Simulation summary

We ran r²SCAN on Mn6Co5Ru (Immm, No. 71) and found that its Mn 3d PDOS at EF (states/eV/Mn atom) is 0.64, its Co 3d PDOS at EF (states/eV/Co atom) is 0.61 and its Ru 4d PDOS at EF (states/eV/Ru atom) is 2.08.